First-principles data

r2SCAN meta-GGA gives a Zn atom (bonded to 4 O; 3.84 Å from the defect) at an O vacancy (charge 0; the missing O was bonded to 1 In and 2 Ga; nearest metals In at 1.6 Å, Ga at 1.6 Å, Ga at 2.5 Å, Ga at 3.3 Å and Ga at 3.6 Å) in low-density amorphous InGaZnO4 (4.75 g/cm³) (remark: not checked against measurements; a learned potential made the glass; includes a lasting rearrangement of the glass; with the core hole its sign may differ) an initial-state Zn 1s binding-energy shift (relative to its element's mean in the defect-free film) of -0.99 eV and an initial-state Zn 1s binding-energy shift (relative to the same atom without the defect) of -0.36 eV.